ordered In0.5Al0.5Sb (P-4m2, #115), (001)-plane biaxial strain: -1.6% | PET-MAD-S 1.6+D3(BJ) (machine-learned potential) | volume 31.2 Å³/atom
MgPtPdSn (F-43m, #216) | GGA-PBEsol | theoretical band gap 0.00 eV
Ni6InSb (P-6m2, #187) | MACE-MPA-0 (machine-learned potential) | transverse speed of sound in a polycrystal 2.585 km/s | elastic Debye temperature 367.4 K
CaRuIrAs2 (I-4m2, #119) | rev-vdW-DF2 | density of states within about 0.2 eV of the Fermi level 0.391 states/eV per atom